compound & space group & case & theory & directionally averaged hole effective mass (harmonic mean) [m0] & E$_{strained}$ − E$_{unstrained}$ [meV per atom] & average in-plane stress (tensile positive) [GPa] \\
\hline
ordered Na$_{0.5}$Li$_{0.5}$AgIn$_2$S$_4$ & C2, monoclinic & biaxial ε$_∥$ = +3%, (001) plane & DFT-PBEsol & 0.455 & 9.404 & 2.097 \\